{"formula": "amorphous InGaZnO4 (cooled at 270 K/ps)", "case": "O atom (neighbours Zn at 1.93 Å (which has 4 O), Zn at 1.97 Å (3 O), In at 2.01 Å (4 O); 2.52 Å from the defect) at an O vacancy holding one H (charge -1; as H on metal; the missing O was bonded to 2 In, 1 Ga and 1 Zn; nearest metals Zn at 1.8 Å, In at 1.8 Å, Ga at 1.9 Å, In at 2.7 Å and Ga at 3.3 Å)", "xc": "HSE06 on r²SCAN geometries", "remark": "such values missed their lab check; a learned potential made the glass; it may ionize in a larger cell; metals trap two of the electrons, and in HSE06 such forms are almost never as stable as charge +1; includes a lasting rearrangement of the glass; the sign means little, as η is near 1", "¹⁷O quadrupole coupling constant (C_Q) [MHz]": 4.86, "asymmetry parameter of the nuclear quadrupole interaction": 0.94}